HSE06 on r2SCAN geometries predicts that an O atom (bonded to 1 In and 2 Ga; 3.22 Å from the defect) at an O vacancy with one H 2.1 Å away (charge -1; as H on metal; the missing O was bonded to 1 In and 2 Ga; the metals nearest to the vacant site are Ga at 1.6 Å, Ga at 1.6 Å, In at 2.3 Å, Ga at 3.5 Å and Ga at 3.8 Å) in amorphous multicomponent oxide with In, Ga and Zn cations in a mole ratio of 2:3:1 (remark: such values missed their lab check; a learned potential made the glass; metals trap two of the electrons, and in HSE06 such forms are almost never as stable as charge +1) has a ¹⁷O NMR quadrupolar coupling parameter C_Q of 6.37 MHz.

r2SCAN+rVV10 with HSE06 band edges predicts that Pdᵢ in Cd1 Te1 (with the pure elements as reservoirs) (remark: a lower state may be missing; not checked against measurements) has an E_form (EF at midgap) of 0.75 eV and a favored charge state for the Fermi level at the gap center of 0.00 e.

LAK on r2SCAN geometries gives β-Ga2O3 (C2/m) with La on 1.67% of the Ga sites (6.3×10²⁰ cm⁻³) (periodic array of neutral dopants, site beside 6 O, at the undoped r2SCAN lattice, no spin-orbit coupling) (remark: not checked against measurements) an rms electron–defect scattering matrix element of the dopant multiplied by supercell volume Ω, for q = 0.56 Å⁻¹ at 0.92 eV from the conduction band edge of 32 eV Å³.

r²SCAN predicts that an O atom (bonded to 4 In; 3.08 Å from the defect) at interstitial H (charge -1; as a hydroxyl; nearest metals In at 2.4 Å, In at 2.5 Å, In at 2.7 Å, In at 2.9 Å and Ga at 3.2 Å) in amorphous multicomponent oxide with In, Ga and Zn cations in a mole ratio of 10:1:1 (remark: not checked against measurements; a learned potential made the glass; it may ionize in a larger cell; metals trap two of the electrons, and in HSE06 such forms are almost never as stable as charge +1; includes a lasting rearrangement of the glass; without the cell's charged background, about 0.2 eV higher per unit of positive charge; with the core hole its sign may differ) has an O 1s XPS binding energy shift (initial-state approximation) referenced to the mean of all O sites in the defect-free film of 0.33 eV and an O 1s binding energy shift without final-state effects, relative to the same atom in the absence of the defect of 0.08 eV.

rev-vdW-DF2//r2SCAN+rVV10 gives atomic N adsorbed on fluorinated α-Al2O3(0001), with 5.1 terminal F and 5.1 bridging F per nm² (coverage 0.73 per nm²) (remark: not checked against measurements; a bond of the surface opens) an adsorption energy (negative if bound) of -0.49 eV and an adsorption energy with respect to 1/2 N₂(g) of 4.67 eV.

PBE0-D3(BJ)/SMD//B3LYP-D4 with no outer waters gives the aqueous conversion of [Ta(C4H3O6)(OH)4]²⁻ (distorted octahedral, singlet, ligand bound by 1 alcohol O and 1 carboxyl O, protonated at alcohol O) to [TaO(C4H3O6)(OH)2]²⁻ (octahedral, singlet, ligand bound by 1 alcohol O and 2 carboxyl O, protonated at alcohol O) (balanced by liquid water; ligand, in any protonation state: L-tartrate) (remark: not checked against measurements) a standard ΔG at 25 °C of -8.2 kJ mol⁻¹.

HSE06 gives the (C_N + Mg_Si) complex in beta-Si₃N₄ (No. 176) (charge 0, spin 1/2, on the N site with 3 Si at a mean 1.73 Å, about C1 symmetry, nucleus: Si with 3 N at 1.71 to 1.73 Å and 1 C at 1.91 Å, 1.91 Å from the atom with the most spin, the higher in isotropic coupling's size of 2 such) (remark: the isotropic part lacks core polarization) an isotropic HFCC of ²⁹Si of 30.3 MHz and a silicon-29 dipolar hyperfine coupling constant (A∥ − A_iso)/2 of -1.95 MHz.

r²SCAN predicts that vacancy-mediated Be diffusion in B2 Ta1 (No. 191) (on Ta's site, paired with a vacancy of Ta) (remark: not checked against measurements; the ideal crystal is unstable in this method) has a solute–vacancy binding energy (positive = attractive) of 0.52 eV.